We ran optB88-vdW//r²SCAN+rVV10 on the reaction N-H* + HfCl4 → N-HfCl3* + HCl at a full inhibitor layer of acetic acid (bound by AcOH + NH2* → C2H3O2* + NH3; 4.3 per nm²) on a-Si3N4 with 4.3 NH2/nm² and 4.3 NH/nm² (1.16 nm² periodic slab model) (remark: not checked against measurements; its edge-sharing tetrahedra may be unusually reactive; one patch of a glass that a learned potential made; the slab has a lower form) and found that its transition-state energy (relative to the separated reactants) is 0.35 eV, its activation barrier (from the adsorbed state) is 2.10 eV, its shift of the transition-state energy by the inhibitor (inhibited less uninhibited surface, each at its best site) is 1.57 eV, its reaction energy (from the separated reactants to the adsorbed products) is 0.29 eV and its reaction energy (from the separated reactants to the separated products) is 0.34 eV. We ran LDA on wurtzite GaN with Sr on 8.33% of the cation sites and Ge on 8.33% of the cation sites (stress-free, one quasi-random Ga40Sr4Ge4N48 cell, single domain) (remark: the same calculation in r2SCAN+rVV10 missed its lab check; the atoms moved further after the cell was relaxed, which leaves some stress) and found that its piezoelectric constant d33 is 4.5 pm/V, its piezoelectric constant d31 is -1.9 pm/V, its piezoelectric constant d15 is -4.6 pm/V and its piezoelectric constant d33,f of a clamped film (along c) is 3.35 pm/V. We ran optB88-vdW//rev-vdW-DF2 on the surface reaction CH2CHC(O)CHC* + O* ⟶ CHCHC(O)CHC* + OH* on the Ru(0001) slab (remark: the same calculation in rev-vdW-DF2 missed its lab check) and found that its activation barrier from the separately adsorbed reactants is 1.76 eV. When a substrate-free ZrO2 film with a thickness of 7 cation layers, cut parallel to the (100) plane of the polar Pca21 crystal (polar axis along c, clean surfaces) is calculated with r²SCAN+rVV10 (remark: not checked against measurements), the spacing between cation layers 1 and 2 (counted from the surface, mean of both faces) is 2.670 Å, the spacing between cation layers 2 and 3 (counted from the surface, mean of both faces) is 2.658 Å and the spacing between cation layers 3 and 4 (counted from the surface, mean of both faces) is 2.649 Å. When H/rutile-TiO2(110) (clean surface) (adsorbate surface density 0.87 × 10¹⁸ m⁻²) is calculated with rev-vdW-DF2//r²SCAN+rVV10 (remark: not checked against measurements; a self-trapped state could be lower; the gap nearly closes, so it's sensitive to the cell and method; depends on the slab's thickness), the adsorption energy (negative if bound) is -2.71 eV and the adsorption energy (against half a free H2 molecule) is -0.28 eV. We ran rev-vdW-DF2 on r²SCAN+rVV10 geometries on one Ne atom in non-crystalline HfSiO4 (remark: not checked against measurements; a learned potential made the glass; in some cells the top is approximate, as no saddle converged) and found that its barrier to permeation (highest point of the easiest path through the glass, relative to the free gas, median over 5 cells) is 0.94 eV and its barrier to diffusion (highest point of the easiest path through the glass, relative to the lowest site, median over 5 cells) is 0.98 eV. We ran r²SCAN + spin-orbit coupling on YCuPb (P63mc) (r2SCAN structure) and found that its mean Fermi velocity is 5.23 ×10⁵ m/s. When the reaction Mo(NtBu)2(NMe2)* + H2 → MoH(NtBu)(NHtBu)(NMe2)* on AlN(0001), with NH2 on three in four of the top Al atoms and NH3 on the rest, carrying the product of N-H* + Mo(NtBu)2(NMe2)2 → N-Mo(NtBu)2(NMe2)* + HNMe2 (surface cell area 1.00 nm², p = 10 Pa) is calculated with transition-state theory on ωB97M-V//r²SCAN+rVV10 (remark: not checked against measurements; the polar slab has an unscreened field; the precursor's own reaction is doubtful; with estimated vibrations), the log10 of the rate constant of the reaction from the adsorbed state in s⁻¹ (250 °C) is -11.1. When interstitial N in Al3Ir (P63/mmc) is calculated with LAK + defect scattering theory (remark: not checked against measurements; the lattice has imaginary phonons in one or more functionals; may not be converged with the cell's size), the residual resistivity in the dilute limit (averaged over directions) is 34.9 μΩ cm per at.%. When B on Si's site next to F on C's site in 4H-SiC (P63mc) (4H polytype, charge 0, Cs symmetry, local vibrational mode: the 2nd highest of 2, mainly a stretch of Si-F, in a phonon gap) is calculated with r²SCAN, the share of the mode's kinetic energy (on a nearby C) is 0.27, the share of the mode's kinetic energy (on the defect's F) is 0.18, the share of the mode's kinetic energy (on a Si 1.64 Å from the defect's F) is 0.12, the share of the mode's kinetic energy (on a C 1.64 Å from the defect's B, the higher in share of 2 such) is 0.05, the share of the mode's kinetic energy (on a C 1.64 Å from the defect's B, the lower in share of 2 such) is 0.05 and the share of the mode's kinetic energy (on a C 1.66 Å from the defect's B) is 0.04. When the gas-phase reaction e + MoOCl → MoCl + O⁺ + 2e is calculated with B2GP-PLYP-D3(BJ)//ωB97X-D3(BJ) (remark: not checked against measurements), the thermochemical threshold energy at 0 K is 20.05 eV. We ran r²SCAN on V_O with added N near the a-HfO2/a-InGaZn4O7 interface (2.7 Å deep in a-InGaZn4O7, measured from interface 1) (remark: one site in one model; not checked against measurements) and found that its binding energy (positive if bound) relative to a free N atom (charge +1 before and after) is 3.55 eV and its binding energy (positive if bound) relative to a free N atom (charge 0 before and after) is 4.34 eV. We ran binary-encounter-Bethe (BEB) theory on Hartree-Fock orbitals with an ωB97M-V threshold on gaseous TaCl4(NH2) (name: amidotetrachlorotantalum) (remark: not checked against measurements; Hartree-Fock's electronic state may differ from DFT's) and found that its total electron-impact ionization cross section at 100 eV is 17.4 Å², its total electron-impact ionization cross section at 200 eV is 13.7 Å², its total electron-impact ionization cross section at 500 eV is 7.99 Å² and its total electron-impact ionization cross section at 1000 eV is 4.83 Å². We ran r²SCAN+rVV10 on rock salt-type AlN:Zn,Ti (25% Zn, 25% Ti, relative to all cations) (cell and ions relaxed to zero stress, single Al24Zn12Ti12N48 SQS cell) and found that its effective coordination number of Al is 5.8, its mean bond length of Al is 2.043 Å, its effective coordination number of Ti is 5.7, its mean bond length of Ti is 2.053 Å, its effective coordination number of Zn is 5.9 and its mean bond length of Zn is 2.155 Å. When a Ga atom (bonded to 5 O; to 4 O without the defect; 3.65 Å from the defect) at an O vacancy holding one H (charge -1; as H on metal; the missing O was bonded to 1 In, 1 Ga and 2 Zn; nearest metals Ga at 1.2 Å, Ga at 1.7 Å, Ga at 2.8 Å, Zn at 3.0 Å and In at 3.3 Å) in non-crystalline InGaZnO4 formed by cooling at 3 kelvin per picosecond is calculated with HSE06 on r²SCAN geometries (remark: such values missed their lab check; a learned potential made the glass; it may ionize in a larger cell; metals trap two of the electrons, and in HSE06 such forms are almost never as stable as charge +1), the quadrupole coupling C_Q of ⁷¹Ga is 18.6 MHz. When the etch step (*Br)2(*O)2HfBr2 → the surface without it + HfBr4(g) (HfBr4 leaving; once the site has reacted with 4 HBr) on uncovered amorphous HfO2 surface (in-plane supercell area: 1.19 nm2) is calculated with rev-vdW-DF2//r²SCAN+rVV10 (remark: not checked against measurements; it's only for a move to another site; one patch of a glass that a learned potential made), the reaction energy (to the adsorbed products, before desorption) is 0.20 eV. We ran r²SCAN + Boltzmann transport on LuRh3B2 (P6/mmm, no. 191) (remark: this method missed its lab check; the mean free path is too short for Boltzmann transport to be reliable) and found that its electron mean free path at 295 K, as ρλ over the phonon-limited resistivity (along a) is 3.57 nm, its electron mean free path at 295 K, as ρλ over the phonon-limited resistivity (along c) is 3.58 nm, its current-weighted electron mean free path at 295 K (along a) is 4.66 nm and its current-weighted electron mean free path at 295 K (along c) is 4.69 nm. When β-Ga2O3 (C2/m) with 4.17% Hf occupancy of the Ga sublattice (N_Hf = 1.6×10²¹ cm⁻³) (dopants: neutral and periodic, site neighbors: 6 O, lattice: undoped r2SCAN, site symmetry: m, SOC: off) is calculated with LAK on r²SCAN geometries (remark: not checked against measurements), the number of free electrons per dopant is 1. When an isolated neutral Sc–Tc atom pair (unrestricted formalism, lowest electronic state obtained) is calculated with scalar-relativistic r²SCAN, the expectation value of S² (0.25 Å apart) is 2.04, the expectation value of S² (0.3 Å apart) is 2.05, the expectation value of S² (0.35 Å apart) is 6.01, the expectation value of S² (0.4 Å apart) is 6.01, the expectation value of S² (0.45 Å apart) is 0.00 and the expectation value of S² (0.5 Å apart) is 0.00. We ran r²SCAN ΔSCF on r²SCAN+rVV10 geometries on a surface Ti atom (bonded to 5 N, and to 2 N of the adsorbate; 0.2 Å above the adsorbate-free surface's top heavy atom) beside intact adsorbed N2O on bare (100) face of TiN (adsorbed at a surface density of 0.86 × 10¹⁴ per cm²) (remark: its lab check passed, but had no case like this; its calibration, in a metal, may not carry over; at best metastable, as a reacted form is lower) and found that its core-level Ti 2p3/2 binding energy (from the Fermi level, calibrated to one measured line) is 455.08 eV. We ran rev-vdW-DF2 on the CF3C(O)CC(O)CF(O)O adsorbate on Cu(111) and found that its net Bader charge on the adsorbate is -2.16 e, its work function change on adsorption (one adsorbate per 1.41 nm²) is 1.01 eV and its highest harmonic wavenumber of the adsorbate is 1681 cm-1. We ran RPBE ΔSCF on r²SCAN+rVV10 geometries on an O atom (bonded to Ru, and to 3 Mo of the surface; one of 3 alike) of intact adsorbed RuO4 on Mo(110)-(2×1)-O (θ = 1/2, 3-fold hollow sites) (adsorbed at a surface density of 0.89 × 10¹⁴ per cm²) (remark: not checked against measurements; partly dissociated, with a bond stretched by over 18%; at best metastable, as a reacted form is lower; a bond of the surface opens) and found that its core-level O 1s binding-energy shift (relative to O bonded to Ru in gaseous RuO4, after adding the adsorbate-free surface's work function) is -3.60 eV. When the gas-phase reaction VO(NH2)3 → VO(NH2)2 + NH2 is calculated with r²SCAN-D4//PBE0-D3(BJ) (remark: not checked against measurements), the bond dissociation enthalpy at 298 K is 315.3 kJ/mol. When an isolated neutral Ni–Rh atom pair (unrestricted formalism, lowest electronic state obtained) is calculated with scalar-relativistic LDA (remark: unlike r2SCAN's), the net number of unpaired spins (1 Å apart) is 1 and the net number of unpaired spins (1.1 Å apart) is 1.